* MgGaF5 in C2/c, -3.6% biaxial strain in the (100) plane, other dimensions held: evGW0@r2SCAN calculated band gap 10.9 eV
* NaTaSe3 in Pnma, at 3 GPa: GGA-PBEsol calculated band gap 0.0 eV
* monoclinic Ba2La2Cu2Se3S3 in Pm, No. 6, +4.5% biaxial strain in the (001) plane: B3PW91 calculated band gap 2.4 eV
* CsAuTeSe2 in C2/c: GGA-PBEsol calculated band gap 0.5 eV